Simulation summary

We ran r2SCAN + Boltzmann transport with a constant relaxation time on LaPd$_2$Ga (space group Pnma) (crystal structure from r²SCAN, lattice constants ordered c < b < a) (remark: this method missed its lab check on Hall coefficients for a constant mean free path; a component's sign depends on the scattering that is assumed) and found that its ordinary Hall effect (OHE) coefficient in a weak a-axis magnetic field at 295 K (negative for electrons) is 6.17 ×10⁻¹⁰ m³/C, its ordinary R$_H$ (B ∥ b, B → 0, 295 K) is 1.41 ×10⁻¹⁰ m³/C, its ordinary Hall resistivity per unit field ρ$_H$/B at 295 K for weak B along c (negative for electron-like conduction) is 5.03 ×10⁻¹⁰ m³/C and its 295 K ordinary Hall coeff. (low field, avg. over directions, − for electrons, + for holes) is 4.20 ×10⁻¹⁰ m³/C.